Simulation summary

- 180° domain wall parallel to (11-20) in AgI (wurtzite, P6_3mc), a-plane (armchair) inversion domain boundary, +3% basal-plane biaxial strain: r²SCAN (remark: not checked against measurements; the functionals may have ended in unlike forms of the wall) DW energy 29.8 mJ/m²
- the 180° domain wall on (010) in polar orthorhombic (Pca21) ZrO2, with the tetragonal pattern reversed and the polar layers in register, which is locally Pbca, strained across the polar axis by 0% along a and -3% along b: r²SCAN (remark: not checked against measurements) DW energy -51.4 mJ/m², coherent domain-wall motion barrier per step, with O kept in its cation tetrahedron 516.1 mJ/m², polarisation change across the wall, with oxygen remaining in its cation tetrahedron 116.6 μC/cm²
- LiNbO3 (space group R3c), 180° domain boundary on (11-20), ferroelectric Y wall, ε11 = ε22 = -2% (3 ∥ polar axis): PBEsol (remark: not checked against measurements) DW energy 156.7 mJ/m², areal energy barrier for rigid domain-wall motion by one step 42.1 mJ/m², polarisation change across the domain wall 169.0 μC/cm²